DFT results

Task: estimate the DD-PBE0 on HSE06 geometries result for a cobalt dopant on a hafnium site in HZO (Pc) (polar orthorhombic phase, Hf and Zr in alternate (001) planes, charge -3, spin 1, about C1 symmetry, nucleus: Zr with 7 O at 1.97 to 2.29 Å, 3.15 Å from the atom with the most spin) (remark: hardly checked against measurements for such a metal; the isotropic part lacks core polarization).
Answer: b(⁹¹Zr) (axial hf coupling, A∥ = a + 2b) 0.84 MHz

Q: What does HSE06 give for the chlorine–lanthanum complex (Cl_O–La_Zr) in monoclinic zirconium dioxide (P2₁/c) (charge -1, spin 1/2, on the O site with 3 Zr at a mean 2.09 Å, about C1 symmetry, nucleus: Zr with 7 O at 2.06 to 2.30 Å, 3.09 Å from the atom with the most spin) (remark: hardly checked against measurements for such a metal; the orbital term is left out, and may be large; the isotropic part lacks core polarization)?
A: The b(⁹¹Zr) (axial hf coupling, A∥ = a + 2b) is -7.00 MHz.

Q: What does HSE06 give for an oxygen-site vacancy in zirconium silicate (I4₁/amd) (charge +1, spin 1/2, about Cs symmetry, nucleus: Zr with 7 O at 2.03 to 2.27 Å, 3.78 Å from the atom with the most spin) (remark: this charge is never the stable one; the isotropic part lacks core polarization)?
A: The b(⁹¹Zr) (axial hf coupling, A∥ = a + 2b) is -4.07 MHz.

Q: What does PBEsol on HSE06 geometries give for Sn on Hf's site next to Zr on Hf's site in monoclinic HfO2 (P21/c) (charge -1, spin 1/2, about C1 symmetry, nucleus: Zr with 7 O at 2.02 to 2.27 Å, part of the defect, 3.87 Å from the atom with the most spin) (remark: this charge is never the stable one; the isotropic part lacks core polarization)?
A: The b(⁹¹Zr) (axial hf coupling, A∥ = a + 2b) is -1.13 MHz.